- monoclinic La2Pt2IBr in C2/m, monoclinic: r2SCAN+D3(BJ) formation energy -1.66 eV/atom
- tetragonal CsHgF in P4/nmm, tetragonal: B3PW91 theoretical smallest direct gap 2.963 eV
- CuTlGeS4 in I-4: DD-RSH-CAM theoretical smallest direct gap 1.796 eV
- triclinic Zr2Ta3Nb3O12 in P1, triclinic: SevenNet-0 (machine-learned potential) transverse speed of sound in a polycrystal 2.498 km/s, elastic Debye temperature 343.3 K